Simulation summary

Task: estimate the r2SCAN with HSE06 band edges result for a Ta/Ga2AsSb(110) Schottky junction (remark: this method failed a lab check: a barrier's change between two contacts on one III–V crystal; this method failed a lab check: a barrier's change between two nitrides or other such compounds on Si or Ge).
Answer: n-SBH 0.105 eV and p-SBH 0.306 eV

Task: estimate the r2SCAN+rVV10 with HSE06 band edges result for P4/nmm PrOCl(001) on Fd-3m Ge(100) (remark: 4f levels left out).
Answer: ΔE_v (film relative to the substrate) -2.39 eV and ΔE_c (film relative to the substrate) 2.83 eV

Q: What does r2SCAN+rVV10 give for SrTiO3(100) (Pm-3m) covered by In2Si2O7(110) (C2/m)?
A: The ideal work of separation is 1.26 J/m^2, the shortest interatomic distance across the interface is 2.04 Å and the interface dipole Δ is 0.342 eV.

Q: What does r2SCAN+rVV10 with HSE06 band edges give for P42/mnm GeO2(100) on Fm-3m CaS(100)?
A: The ΔE_v (film relative to the substrate) is -3.66 eV and the ΔE_c (film relative to the substrate) is -3.30 eV.